compound & symmetry & case & functional & remark & result \\
\hline
MgO & #225 & Mg vacancy, net spin moment: 4 μB for charge +2, 3 μB for charge +1 & DD-r2SCAN & the spin is unsure; such values missed their lab check & vertical emission energy if radiative (electron capture at charge +2) 6.14 eV; vertical photoionization energy (hole release from charge +2) 2.48 eV \\
cubic Y2O3 & Ia-3 & Si on Y's site, on the Y site with 6 O neighbours at a mean 2.28 Å, net spin 0 μB at charge +1 and 1 μB at charge 0 & HSE06 hybrid DFT & one charge is never the lowest (negative U); the host also self-traps holes; such energies were too low in their lab check & vertical emission energy if radiative (hole capture at charge 0) 3.79 eV \\